Au₄SnSb₂ in C2/c, No. 15; DFT (r2SCAN); resistivity times mean free path along worst axis 26.4 ×10⁻¹⁶ Ω m²
NbPd₂ in Immm, No. 71; DFT (r2SCAN); resistivity times mean free path along worst axis 15.6 ×10⁻¹⁶ Ω m²
Ba2Zn3GaGe4 in P-4m2; DFT (r2SCAN); resistivity times mean free path along worst axis 251 ×10⁻¹⁶ Ω m²
CoRh₂Ga₈ in C2/m, No. 12; DFT (r2SCAN); resistivity times mean free path along worst axis 22.2 ×10⁻¹⁶ Ω m²
PtAgZn₄ in C2/m, No. 12; DFT (r2SCAN); resistivity times mean free path along worst axis 12.5 ×10⁻¹⁶ Ω m²
Sr₂AuSi₂ in C2/m, No. 12; DFT (r2SCAN); resistivity times mean free path along worst axis 65.4 ×10⁻¹⁶ Ω m²
ZrCuAuAl in P6̄m2, No. 187; DFT (r2SCAN); resistivity times mean free path along worst axis 23.3 ×10⁻¹⁶ Ω m²
Y₃SeO₇ in C222₁, No. 20; DFT (r2SCAN); resistivity times mean free path along worst axis 229 ×10⁻¹⁶ Ω m²
Sc₃NiGe₂ in Pnma, No. 62; DFT (r2SCAN); resistivity times mean free path along worst axis 61.9 ×10⁻¹⁶ Ω m²
SrLaRh₂O₆ in Imm2, No. 44; DFT (r2SCAN); resistivity times mean free path along worst axis 45.5 ×10⁻¹⁶ Ω m²; spin polarisation of current -100 %
Ca₆Au₅ in Immm, No. 71; DFT (r2SCAN); resistivity times mean free path along worst axis 20.3 ×10⁻¹⁶ Ω m²
Hf4C2AsP in P-6m2; DFT (r2SCAN); resistivity times mean free path along worst axis 71.5 ×10⁻¹⁶ Ω m²